First-principles data

(101)-oriented alpha-cristobalite SiO2 with a silanol number of 4.9 OH/nm2 (all single silanols), reaction O-SiHMe2* + H → O-SiHMe(CH2)* + H2 (hydrogen abstraction by a radical; following O-H* + SiH2Me2 → O-SiHMe2* + H2; the grafted Si is bonded to one O of the surface), lateral cell size 1.63 nm²; HSE06-D3(BJ)//r2SCAN+rVV10 with a CCSD(T) cluster correction (remark: not checked against measurements; no other adsorption site was searched); adsorption energy before reaction (negative if bound) -0.04 eV